[r2SCAN+rVV10] Hg₅TlCl₁₁ in #12: E_f = -0.90 eV/atom